AgS₄Ta₂ (P3̄m1) by r2SCAN+rVV10 → bare intraband plasma frequency ħω_p 2.71 eV, smallest principal value of unscreened ħω_p 0.50 eV, lowest volume plasmon energy Ep 0.96 eV, energy width of the transparent range above the plasmon 0.14 eV, solar-weighted absorptance of an optically thick sample 68 %, fraction of daylight transmitted by a 10-nm-thick film 55 %
Ba2Ru2Ge2N (C2/m) by r2SCAN → bare intraband plasma frequency ħω_p 3.10 eV, smallest principal value of unscreened ħω_p 1.86 eV, lowest volume plasmon energy Ep 11.84 eV, solar-weighted absorptance of an optically thick sample 54 %, fraction of daylight transmitted by a 10-nm-thick film 39 %, width of the photon-energy range with hyperbolic dispersion 0.00 eV
Au₂Ba₃Sn₂ (C2/m) by r2SCAN → bare intraband plasma frequency ħω_p 2.52 eV, smallest principal value of unscreened ħω_p 1.29 eV, lowest volume plasmon energy Ep 9.91 eV, solar-weighted absorptance of an optically thick sample 56 %, fraction of daylight transmitted by a 10-nm-thick film 36 %, width of the photon-energy range with hyperbolic dispersion 0.10 eV
La₅PtTe₄ (I4/mmm) by r2SCAN+rVV10 → bare intraband plasma frequency ħω_p 2.50 eV, smallest principal value of unscreened ħω_p 1.62 eV, lowest volume plasmon energy Ep 11.82 eV, solar-weighted absorptance of an optically thick sample 61 %, fraction of daylight transmitted by a 10-nm-thick film 69 %, width of the photon-energy range with hyperbolic dispersion 0.00 eV
CoGa₅ (I4/mcm) by r2SCAN → bare intraband plasma frequency ħω_p 2.75 eV, smallest principal value of unscreened ħω_p 2.69 eV, lowest volume plasmon energy Ep 14.92 eV, solar-weighted absorptance of an optically thick sample 38 %, fraction of daylight transmitted by a 10-nm-thick film 9 %, width of the photon-energy range with hyperbolic dispersion 0.00 eV
L12 In₃Y by r2SCAN → bare intraband plasma frequency ħω_p 6.44 eV, lowest volume plasmon energy Ep 12.20 eV, plasmonic FOM (−Re ε/Im ε) at 633 nm 0.54, solar-weighted absorptance of an optically thick sample 29 %, fraction of daylight transmitted by a 10-nm-thick film 17 %, average interband dielectric loss factor ε″ over the 800–2500 nm band 33
CuMn₅S₈ (F4̄3m) by r2SCAN → bare intraband plasma frequency ħω_p 2.14 eV, lowest volume plasmon energy Ep 21.23 eV, solar-weighted absorptance of an optically thick sample 62 %, fraction of daylight transmitted by a 10-nm-thick film 47 %, average interband dielectric loss factor ε″ over the 800–2500 nm band 11
Ag₃Au₂Ba (P6/mmm) by r2SCAN → bare intraband plasma frequency ħω_p 5.64 eV, smallest principal value of unscreened ħω_p 4.04 eV, lowest volume plasmon energy Ep 3.21 eV, energy width of the transparent range above the plasmon 0.00 eV, plasmonic FOM (−Re ε/Im ε) at 633 nm 0.81, solar-weighted absorptance of an optically thick sample 33 %
InNi₂Tb₂ (P4/mbm) by r2SCAN → bare intraband plasma frequency ħω_p 3.88 eV, smallest principal value of unscreened ħω_p 3.56 eV, lowest volume plasmon energy Ep 13.55 eV, plasmonic FOM (−Re ε/Im ε) at 633 nm 0.23, solar-weighted absorptance of an optically thick sample 38 %, fraction of daylight transmitted by a 10-nm-thick film 25 %
Al₃LaSc₅ (P6₃/mcm) by r2SCAN → bare intraband plasma frequency ħω_p 2.47 eV, smallest principal value of unscreened ħω_p 1.56 eV, lowest volume plasmon energy Ep 13.29 eV, plasmonic FOM (−Re ε/Im ε) at 633 nm 0.05, solar-weighted absorptance of an optically thick sample 44 %, fraction of daylight transmitted by a 10-nm-thick film 29 %
Ti3CSbN (P-3m1) by r2SCAN → bare intraband plasma frequency ħω_p 4.83 eV, smallest principal value of unscreened ħω_p 3.53 eV, lowest volume plasmon energy Ep 16.03 eV, plasmonic FOM (−Re ε/Im ε) at 633 nm 0.59, solar-weighted absorptance of an optically thick sample 37 %, fraction of daylight transmitted by a 10-nm-thick film 34 %
Pd₅Sc₃Zn (P6₃/mcm) by r2SCAN → bare intraband plasma frequency ħω_p 4.64 eV, smallest principal value of unscreened ħω_p 4.52 eV, lowest volume plasmon energy Ep 11.01 eV, solar-weighted absorptance of an optically thick sample 39 %, fraction of daylight transmitted by a 10-nm-thick film 36 %, width of the photon-energy range with hyperbolic dispersion 0.00 eV
BiGaIn (I4mm) by r2SCAN+rVV10 → bare intraband plasma frequency ħω_p 8.86 eV, smallest principal value of unscreened ħω_p 7.97 eV, lowest volume plasmon energy Ep 12.23 eV, plasmonic FOM (−Re ε/Im ε) at 633 nm 0.91, solar-weighted absorptance of an optically thick sample 17 %, fraction of daylight transmitted by a 10-nm-thick film 9 %
Rh₃Ru (P4/mmm) by r2SCAN → bare intraband plasma frequency ħω_p 8.97 eV, smallest principal value of unscreened ħω_p 8.51 eV, lowest volume plasmon energy Ep 9.38 eV, plasmonic FOM (−Re ε/Im ε) at 633 nm 0.95, solar-weighted absorptance of an optically thick sample 17 %, fraction of daylight transmitted by a 10-nm-thick film 9 %
AlHf₂Zn (Amm2) by r2SCAN → bare intraband plasma frequency ħω_p 4.74 eV, smallest principal value of unscreened ħω_p 3.69 eV, lowest volume plasmon energy Ep 16.52 eV, solar-weighted absorptance of an optically thick sample 46 %, fraction of daylight transmitted by a 10-nm-thick film 35 %, width of the photon-energy range with hyperbolic dispersion 0.00 eV
AuBiPdRh (F4̄3m) by r2SCAN → bare intraband plasma frequency ħω_p 4.87 eV, lowest volume plasmon energy Ep 16.97 eV, plasmonic FOM (−Re ε/Im ε) at 633 nm 0.15, solar-weighted absorptance of an optically thick sample 40 %, fraction of daylight transmitted by a 10-nm-thick film 26 %, average interband dielectric loss factor ε″ over the 800–2500 nm band 34
IrNiPt (P4/nmm) by r2SCAN → bare intraband plasma frequency ħω_p 6.12 eV, smallest principal value of unscreened ħω_p 5.20 eV, plasmonic FOM (−Re ε/Im ε) at 633 nm 0.82, solar-weighted absorptance of an optically thick sample 22 %, fraction of daylight transmitted by a 10-nm-thick film 15 %, width of the photon-energy range with hyperbolic dispersion 0.00 eV
Mg₂Si₂Zn (P1̄) by r2SCAN → bare intraband plasma frequency ħω_p 3.29 eV, smallest principal value of unscreened ħω_p 2.58 eV, lowest volume plasmon energy Ep 14.74 eV, solar-weighted absorptance of an optically thick sample 45 %, fraction of daylight transmitted by a 10-nm-thick film 14 %, width of the photon-energy range with hyperbolic dispersion 0.00 eV
Y5ZnSi2 (I4/mcm) by r2SCAN → bare intraband plasma frequency ħω_p 1.86 eV, smallest principal value of unscreened ħω_p 1.43 eV, lowest volume plasmon energy Ep 13.79 eV, plasmonic FOM (−Re ε/Im ε) at 633 nm 0.16, solar-weighted absorptance of an optically thick sample 46 %, fraction of daylight transmitted by a 10-nm-thick film 39 %
Pt₃Sb₂ (Ibam) by r2SCAN → bare intraband plasma frequency ħω_p 3.97 eV, smallest principal value of unscreened ħω_p 3.68 eV, lowest volume plasmon energy Ep 16.48 eV, plasmonic FOM (−Re ε/Im ε) at 633 nm 0.22, solar-weighted absorptance of an optically thick sample 41 %, fraction of daylight transmitted by a 10-nm-thick film 24 %
C₂CsO₆Tl₂ (P1̄) by r2SCAN → bare intraband plasma frequency ħω_p 1.87 eV, smallest principal value of unscreened ħω_p 0.08 eV, lowest volume plasmon energy Ep 1.01 eV, interband threshold energy Eib 1.04 eV, energy width of the transparent range above the plasmon 0.04 eV, solar-weighted absorptance of an optically thick sample 85 %
BiPd₁₅Y₄ (P4/mmm) by r2SCAN → bare intraband plasma frequency ħω_p 3.34 eV, smallest principal value of unscreened ħω_p 2.80 eV, lowest volume plasmon energy Ep 9.43 eV, solar-weighted absorptance of an optically thick sample 48 %, fraction of daylight transmitted by a 10-nm-thick film 20 %, width of the photon-energy range with hyperbolic dispersion 0.00 eV
BaNb₈O₂₄Sr₇ (Pm3̄m) by r2SCAN → bare intraband plasma frequency ħω_p 4.73 eV, lowest volume plasmon energy Ep 2.22 eV, energy width of the transparent range above the plasmon 0.53 eV, plasmonic FOM (−Re ε/Im ε) at 633 nm 5.0, solar-weighted absorptance of an optically thick sample 34 %, fraction of daylight transmitted by a 10-nm-thick film 97 %
Ba2AgAl3 (Cm) by r2SCAN → bare intraband plasma frequency ħω_p 3.08 eV, smallest principal value of unscreened ħω_p 1.86 eV, lowest volume plasmon energy Ep 9.98 eV, solar-weighted absorptance of an optically thick sample 48 %, fraction of daylight transmitted by a 10-nm-thick film 31 %, width of the photon-energy range with hyperbolic dispersion 0.00 eV